r2SCAN meta-GGA run on Cu3FeS4 (I-42m), (103) face finished: surface energy = 0.6 J/m2